compound & symmetry & functional & theoretical E$_g$ [eV] \\
\hline
O$_7$Sr$_8$ & Fm-3m & hybrid DFT (HSE06) & 1.07 \\
SnNbO3F & Pna21 & DFT (r2SCAN) & 2.60 \\
Ta2S & Pbcm & DFT (r2SCAN) & 0.00 \\
B$_2$CrO$_6$ & I-42m & hybrid DFT (HSE06) & 2.53 \\